[HSE] NbV₂C₂ (space group R-3m), (11-20) surface, t_film = 10.5 Å: D(E) averaged from about 0.2 eV below to about 0.2 eV above EF = 0.392 states/eV per atom